{"formula": "CrTc2O2F7", "sg": "C2/c", "case": "(100) surface", "xc": "r2SCAN+U", "γ_surf [J/m^2]": 0.8}
{"formula": "monoclinic GaMoO2", "sg": "No. 11", "xc": "r2SCAN", "formation energy per atom [eV per atom]": -1.5}